ZnAgSr₂(110) surface (#123), slab thickness = 5.4 Å by DFT (LDA) -> D(E) averaged from about 0.2 eV below to about 0.2 eV above E_F 0.668 states/eV per atom